Fr2Na3ICl4 (space group Cm)
functional: PBEsol
enthalpy of formation: -1.76 eV per atom

Ti₂PtCuIn₂ (space group P6̄m2)
functional: rSCAN
enthalpy of formation: -0.38 eV per atom